Crystal, Symmetry, Case, Method, Remark, Substitutional energy [eV]
NbS, P-3m1, "substitutional Hf on the Nb site, sublattice concentration 1/18", PET-MAD-S 1.6 (machine-learned potential), -, -1.07
In3B3P5As, P3m1, "substitutional Al on the In site (site 2 of 3), sublattice concentration 1/9", r2SCAN, -, -1.41
NiSi, Pmmn, "Co substituting for Ni, 1 in 16", HSE06, -, 0.26
Ba5Pt2In, Fmmm, "substitutional Zn on the In site, sublattice concentration 1/4", HSE06, -, 0.93
La3CSb, P63/mmc, "Bi substituting for Sb, 1 in 6", r²SCAN+rVV10, -, 0.36
Rb2Ag2GeS4, C2/c, "substitutional Ca on the Ag site (site 1 of 2), sublattice concentration 1/8", r2SCAN, -, -1.93
Mg2Sc3MnS8, R-3m, "substitutional Na on the Mg site, sublattice concentration 1/4", HSE06, doubtful: it includes the strain energy of another functional's geometry, 1.75
CaPdF4, I4/mcm, "substitutional Sr on the Ca site, sublattice concentration 1/4", mBEEF, doubtful: it includes the strain energy of another functional's geometry, -0.12